| compound | space group | method | result |
|---|---|---|---|
| Zr2TiS3Se3 | P3m1 | rVV10 | density 4.439 g/cm³; mean distance to the nearest neighbour 2.587 Å; lattice constant a 3.689 Å; lattice constant c 17.88 Å; mean distance from the Zr site to its 6 nearest neighbours 2.642 Å |
| Sc2B | P-3m1 | r2SCAN+D3(BJ) | density 2.666 g/cm³; mean distance to the nearest neighbour 2.374 Å; lattice constant a 3.540 Å; lattice constant c 5.780 Å; mean distance from the B site to its 6 nearest neighbours 2.374 Å |
| Sn3Si2Ge2C3 | Cm | r2SCAN meta-GGA | density 5.761 g/cm³; mean distance to the nearest neighbour 2.125 Å; lattice constant a 20.61 Å; lattice constant b 3.351 Å; lattice constant c 5.096 Å; β of the conventional cell 103.5 ° |
| Ta2Nb3W | R-3m | r2SCAN meta-GGA | density 12.52 g/cm³; mean distance to the nearest neighbour 2.832 Å; lattice constant a 5.374 Å; lattice constant c 13.12 Å; mean distance from the W site to its 6 nearest neighbours 2.681 Å |